Simulation summary

Calculations on V2TaB6 (R-3m) with AM05 (remark: doubtful: it includes the strain energy of another functional's geometry) yield an alloy formation enthalpy from the P6/mmm parent compounds VB2 and TaB2 of 21.54 meV per atom.